Calculated properties

SiO2 in C2
functional: DFT-PBEsol
lattice constant a: 7.626 Å
lattice constant b: 11.99 Å
lattice constant c: 4.932 Å
β of the conventional cell: 113.8 °

GaAl2BP4 in P3m1, zinc atom occupying a boron lattice site, 1-in-4 replacement
functional: DFT-r2SCAN
lattice constant a: 3.733 Å
lattice constant c: 12.41 Å
mean distance from the doped site to its 4 nearest neighbours: 2.394 Å
change in volume per atom: 2.578 %